Computed values

We ran r2SCAN on a (101) slab of ScNiP (Pnma, No. 62) (no spin) and found that its work function is 3.12 eV.
When β-SrBr2 (Fm-3m) is calculated with r2SCAN, the net moment is 0.00 μB per atom.